Computed values

Crystal & Space group & Case & Functional & Remark & Result \\
\hline
Ga3TeSeS & - & Al atom occupying a Ga lattice site (next to 1 Ga, 1 S and 2 Te) in a sheet, 8.33% Al doping & HSE06 hybrid DFT & doubtful & E_vac − E_VBM 5.77 eV \\
In2Al2NP3 & P3m1 & (11-20) facet, 7.7 Å thick film & CHGNet 0.3.0 (machine-learned potential) & - & E_surf 0.37 J m⁻² \\
CeY2Cd9 & Immm & - & DFT (PBEsol) & - & electronic density of states near the Fermi level (within about 0.4 eV) 1.042 states/eV per atom; spin polarization ratio near the Fermi energy 49.52 %; highest spin magnetic moment among all atomic sites 0.759 μ_B; excess enthalpy over a mechanical mixture of Fm-3m CeCd3 and Fm-3m YCd3 7.010 meV atom⁻¹ \\
CdSbP & C2 & Bi atom occupying a Sb lattice site, substitution level 1/8 & r2SCAN+SOC & doubtful: it includes the strain energy of another functional's geometry & substitutional energy 0.32 eV \\
C40 chromium disilicide & P6_222 & Cd atom occupying a Si lattice site, substitution level 1/18 & r2SCAN meta-GGA & - & computed gap between the highest occupied and lowest unoccupied levels 0.000 eV \\
Rb2TlInI4 & P2/m & Te atom occupying an I lattice site (next to 2 In, 3 Rb and 1 Tl), substitution level 1/16 & PET-OMat-S (machine-learned potential) & - & substitutional energy 1.55 eV \\
Hf3S4Te2 & P3m1 & - & r2SCAN+D3(BJ) & - & a-axis length 3.730 Å; lattice parameter c 18.67 Å \\
Cs2PdSb2 & C2/c & Au atom occupying a Pd lattice site, substitution level 1/6 & TM & doubtful: the moment doesn't fit the electron count, so bands are partly filled on this k-mesh & net μ_spin per cell 0.749 μ_B; highest spin magnetic moment among all atomic sites 0.041 μ_B \\
In2GaAlP4 & Pm & - & r2SCAN meta-GGA & - & a-axis length 6.978 Å; b 4.012 Å; lattice parameter c 13.30 Å \\
Pd2AgSn & Fm-3m & (1 1 0) facet, 6.8 Å thick film & r2SCAN meta-GGA & - & mean NN distance 2.739 Å; slab thickness between the outermost nuclei 4.776 Å; shortest nearest-neighbor distance 2.685 Å \\
CaMg2La & Fm-3m & neutral Mg-on-Ca antisite, 32-atom cell, from the pure elements & PET-OMat-S (machine-learned potential) & - & formation energy E_f 0.17 eV \\
In2GaAlN2P2 & P1 & - & r2SCAN meta-GGA & - & electronic density of states near the Fermi level (within about 0.4 eV) 0.049 states/eV per atom; excess enthalpy over a mechanical mixture of Cm In3AlN2P2 and Cm Ga3AlN2P2 -11.77 meV atom⁻¹ \\